formula & symmetry & case & theory & remark & result \\
\hline
Fe3Si4B & I4/mcm & (114) surface & r2SCAN & - & work function 4.4 eV \\
MgB$_2$C$_2$ & Pbcn & - & diffusion Monte Carlo on cohesion (with LDA's fixed nodes) & - & DMC cohesive energy 5.96 eV per atom \\
CoPdGe & Pnma & u: 9.7, j: 1.23, double counting: fixed, bands: pbesol, kelvin: 840 & PBEsol+DMFT at 840 K with U = 9.7 eV, J = 1.23 eV and a fixed double counting, paramagnetic & - & PM-state E$_{gap}$ (DMFT) 0.0 eV; m*/m$_{band}$ (DMFT) 1.97; Sommerfeld coefficient γ per formula unit from DMFT 12.4 mJ/(mol K²); largest long-lived local moment of the paramagnet along a single axis from dynamical mean-field theory 0.65 Bohr magnetons; largest instantaneous local magnetic moment along one axis from DMFT 1.51 Bohr magnetons \\
V$_5$Mn$_2$Zn$_3$ & Pmm2 & - & r2SCAN & - & volume per atom 14 Å³/atom \\
V$_3$PdSb$_3$ & C2/m & - & r²SCAN+rVV10 & - & ρ 7.76 g/cm^3; energy relative to the most stable decomposition products 63 meV/atom; cohesion energy 4.21 eV per atom; electronic DOS g(E$_F$) 0.43 per eV per atom \\
AgZnBSe3 & Pc & - & r²SCAN+rVV10 & - & theoretical band gap 1.9 eV \\
K$_2$Ga$_2$Te$_3$ & R32 & - & r²SCANh & - & volume per atom 35 Å³/atom \\
Cs$_3$MnBr$_5$ & I4/mcm & - & r²SCAN+U+rVV10 & the magnetic order is undecided & largest site-resolved magnetic moment 4.40 Bohr magnetons; spontaneous magnetization 0.17 T; energetic preference for ferromagnetism over the lowest-lying alternative ordering 0.0 meV per magnetic atom \\